crystal & space group & case & method & surface formation energy [J m-2] \\
\hline
orthorhombic TiTaSi₂ & Immm & (100) surface plane, 7.1 Å thick & DFT-PBE & 2.0 \\
Ta2O5 & Pmmn & (010) surface, 13.0 Å film & PET-OMAD-S (machine-learned potential) & 0.8 \\